bare CoSi2(111), ending in a Si-Co-Si trilayer, ordered monolayer of the phosphonic acid C6H7O3P (R-PO(OH)2 → RPO3H* + ½ H2, R = phenyl); BEEF-vdW on rev-vdW-DF2 geometries (remark: not checked against measurements; a small difference, which magnifies errors; at one density or more, a proton has passed between the heads, so the equation gives their average form; at one density or more, includes a rearrangement of the surface); reaction energy per added molecule (on going from 3.28 to 4.10 per nm², negative if favourable): -2.0 eV
clean Pd(111) single-crystal surface, ordered monolayer of the carboxylic acid C11H5F17O2 (R-COOH → RCOO* + ½ H2, R = 1H,1H,2H,2H-perfluorodecyl); rev-vdW-DF2 (remark: not checked against measurements; r2SCAN+rVV10's magnetism here may be an artefact; a small difference, which magnifies errors); reaction energy per added molecule (on going from 3.05 to 3.81 per nm², negative if favourable): -0.5 eV
bare Cu2O(111), ordered monolayer of the carboxylic acid C8H8O2 (R-COOH → RCOO* + H*, R = benzyl, H* on a surface anion); rev-vdW-DF2 (remark: not checked against measurements; a non-stoichiometric surface may be more stable; a small difference, which magnifies errors; at one density or more, not every molecule is bonded to the surface; at one density or more, protons moved, so the layer isn't quite the equation's product; at one density or more, includes a rearrangement of the surface); reaction energy per added molecule (on going from 3.23 to 4.84 per nm², negative if favourable): -1.2 eV
clean Ni(111) single-crystal surface, ordered monolayer of the thiol C12H10S (R-SH → RS* + ½ H2, R = biphenyl-4-yl); rev-vdW-DF2 (remark: not checked against measurements; a small difference, which magnifies errors); reaction energy per added molecule (on going from 3.21 to 3.85 per nm², negative if favourable): -1.9 eV; reaction energy per added molecule (on going from 3.85 to 4.81 per nm², negative if favourable): -2.0 eV
bare anatase TiO2(101), ordered monolayer of the carboxylic acid C12H22O2 (R-COOH → RCOO* + H*, R = undec-10-enyl, H* on a surface anion); r2SCAN+rVV10 on rev-vdW-DF2 geometries (remark: not checked against measurements; a small difference, which magnifies errors); reaction energy per added molecule (on going from 2.58 to 3.45 per nm², negative if favourable): -2.2 eV; reaction energy per added molecule (on going from 3.45 to 5.17 per nm², negative if favourable): -1.9 eV
bare tetragonal SrTiO3(001), SrO-ended, ordered monolayer of the amine C4H11N (R-NH2 → RNH2*, R = butyl); r2SCAN+rVV10 on rev-vdW-DF2 geometries (remark: not checked against measurements; a small difference, which magnifies errors); reaction energy per added molecule (on going from 3.30 to 4.95 per nm², negative if favourable): -1.0 eV
clean β-Mo2N(001) slab, ordered monolayer of the amine C8H19N (R-NH2 → RNH2*, R = octyl); r2SCAN+rVV10 on rev-vdW-DF2 geometries (remark: not checked against measurements; r2SCAN+rVV10's magnetism here may be an artefact; the uncoated surface has a lower, rebuilt form; a small difference, which magnifies errors); reaction energy per added molecule (on going from 3.69 to 5.54 per nm², negative if favourable): -1.5 eV
Si(111), with one OH on each top Si atom, ordered monolayer of the aminosilane C8H21NSi (O-H* + R-SiMe2(NMe2) → O-SiMe2R* + HNMe2, R = butyl); r2SCAN+rVV10 on rev-vdW-DF2 geometries (remark: not checked against measurements; a small difference, which magnifies errors); reaction energy per added molecule (on going from 2.23 to 2.61 per nm², negative if favourable): -1.0 eV; reaction energy per added molecule (on going from 2.61 to 3.13 per nm², negative if favourable): 0.9 eV
clean Ag(111) single-crystal surface, ordered monolayer of the alkyne C20H38 (R-C≡CH → RCC* + ½ H2, R = octadecyl); optB88-vdW on rev-vdW-DF2 geometries (remark: not checked against measurements; a small difference, which magnifies errors); reaction energy per added molecule (on going from 3.97 to 4.63 per nm², negative if favourable): -2.4 eV; reaction energy per added molecule (on going from 4.63 to 5.56 per nm², negative if favourable): -2.2 eV
bare Al(111), ordered monolayer of the phosphonic acid C4H11O3P (R-PO(OH)2 → RPO3* + H2, R = butyl); r2SCAN+rVV10 on rev-vdW-DF2 geometries (remark: not checked against measurements; a thicker slab binds a little more weakly; a small difference, which magnifies errors; at one density or more, the molecules pull a cation off the surface, and may etch it); reaction energy per added molecule (on going from 4.15 to 4.84 per nm², negative if favourable): -8.6 eV
clean Ti(0001) single-crystal surface, ordered monolayer of the phosphonic acid C10H6F17O3P (R-PO(OH)2 → RPO3H* + ½ H2, R = 1H,1H,2H,2H-perfluorodecyl); optB88-vdW on rev-vdW-DF2 geometries (remark: not checked against measurements; r2SCAN+rVV10's magnetism here may be an artefact; a small difference, which magnifies errors; at one density or more, a packing with broken molecules is lower, so the layer may not last; at one density or more, without spin, though the layer may be magnetic; at one density or more, a packing that reacted further is lower, so the layer may not last); reaction energy per added molecule (on going from 2.69 to 3.37 per nm², negative if favourable): -4.9 eV
pristine RuAl(110), ordered monolayer of the alcohol C12H26O (R-OH → RO* + ½ H2, R = dodecyl); rev-vdW-DF2 (remark: not checked against measurements; r2SCAN+rVV10's magnetism here may be an artefact; a small difference, which magnifies errors); reaction energy per added molecule (on going from 3.19 to 3.99 per nm², negative if favourable): -2.4 eV; reaction energy per added molecule (on going from 3.99 to 5.32 per nm², negative if favourable): -1.5 eV
pristine TiN(100), ordered monolayer of the carboxylic acid C7HF5O2 (R-COOH → RCOO* + ½ H2, R = pentafluorophenyl); rev-vdW-DF2 (remark: not checked against measurements; a small difference, which magnifies errors); reaction energy per added molecule (on going from 2.80 to 3.20 per nm², negative if favourable): -3.0 eV; reaction energy per added molecule (on going from 3.20 to 3.74 per nm², negative if favourable): -3.3 eV
hexagonal 4H-SiC(0001) with one OH per top-layer Si, ordered monolayer of the silanetriol C6H8O3Si (O-H* + R-Si(OH)3 → O-Si(OH)2R* + H2O, R = phenyl); optB88-vdW on rev-vdW-DF2 geometries (remark: not checked against measurements; on the hexagonally stacked one of this polytype's two terraces; the silanes aren't cross-linked; a small difference, which magnifies errors); reaction energy per added molecule (on going from 3.49 to 4.07 per nm², negative if favourable): 0.9 eV; reaction energy per added molecule (on going from 4.07 to 4.88 per nm², negative if favourable): 3.4 eV
uncovered (0001) surface of the hexagonal phase of La2O3, ordered monolayer of the phosphonic acid C18H39O3P (R-PO(OH)2 → RPO3H* + H*, R = octadecyl, H* on a surface anion); r2SCAN+rVV10 on rev-vdW-DF2 geometries (remark: not checked against measurements; a small difference, which magnifies errors; at one density or more, protons moved, so the layer isn't quite the equation's product; at one density or more, includes a rearrangement of the surface); reaction energy per added molecule (on going from 2.99 to 3.74 per nm², negative if favourable): -4.8 eV; reaction energy per added molecule (on going from 3.74 to 4.99 per nm², negative if favourable): -0.3 eV
clean W(110) single-crystal surface, ordered monolayer of the carboxylic acid C7H6O2 (R-COOH → RCOO* + ½ H2, R = phenyl); optB88-vdW on rev-vdW-DF2 geometries (remark: not checked against measurements; a small difference, which magnifies errors; at one density or more, a carboxylate has bent over, and binds through its carbon too; at one density or more, a ring has leant over, and binds through its carbons); reaction energy per added molecule (on going from 3.54 to 4.04 per nm², negative if favourable): -1.9 eV; reaction energy per added molecule (on going from 4.04 to 4.72 per nm², negative if favourable): -3.7 eV
uncoated rutile-phase SnO2(110), ordered monolayer of the thiol C12H10S (R-SH → RS* + H*, R = biphenyl-4-yl, H* on a surface anion); r2SCAN+rVV10 on rev-vdW-DF2 geometries (remark: not checked against measurements; sensitive to the slab's thickness; a small difference, which magnifies errors); reaction energy per added molecule (on going from 2.33 to 3.11 per nm², negative if favourable): -1.8 eV; reaction energy per added molecule (on going from 3.11 to 4.66 per nm², negative if favourable): -1.1 eV
pristine NiAl(110), ordered monolayer of the carboxylic acid C13H26O2 (R-COOH → RCOO* + ½ H2, R = dodecyl); optB88-vdW on rev-vdW-DF2 geometries (remark: not checked against measurements; a small difference, which magnifies errors); reaction energy per added molecule (on going from 3.46 to 4.33 per nm², negative if favourable): -3.3 eV
pristine AlN(10-10), ordered monolayer of the alcohol C12H26O (R-OH → RO* + H*, R = dodecyl, H* on a surface anion); r2SCAN+rVV10 on rev-vdW-DF2 geometries (remark: not checked against measurements; a small difference, which magnifies errors); reaction energy per added molecule (on going from 2.59 to 3.24 per nm², negative if favourable): -4.2 eV; reaction energy per added molecule (on going from 3.24 to 4.32 per nm², negative if favourable): -4.3 eV
clean Ru(0001) single-crystal surface, ordered monolayer of the amine C18H39N (R-NH2 → RNH2*, R = octadecyl); r2SCAN+rVV10 on rev-vdW-DF2 geometries (remark: not checked against measurements; a small difference, which magnifies errors); reaction energy per added molecule (on going from 3.97 to 4.54 per nm², negative if favourable): -1.8 eV; reaction energy per added molecule (on going from 4.54 to 5.29 per nm², negative if favourable): -1.4 eV
bare Co(0001), ordered monolayer of the phosphonic acid C6H6F9O3P (R-PO(OH)2 → RPO3H* + ½ H2, R = 1H,1H,2H,2H-perfluorohexyl); BEEF-vdW on rev-vdW-DF2 geometries (remark: not checked against measurements; a small difference, which magnifies errors); reaction energy per added molecule (on going from 2.72 to 3.17 per nm², negative if favourable): -2.8 eV; reaction energy per added molecule (on going from 3.17 to 3.81 per nm², negative if favourable): -1.7 eV
clean Re(0001) single-crystal surface, ordered monolayer of the amine C6H7N (R-NH2 → RNH2*, R = phenyl); rev-vdW-DF2 (remark: not checked against measurements; a small difference, which magnifies errors; at one density or more, not every molecule is bonded to the surface; at one density or more, a ring has leant over, and binds through its carbons); reaction energy per added molecule (on going from 3.81 to 4.36 per nm², negative if favourable): 0.9 eV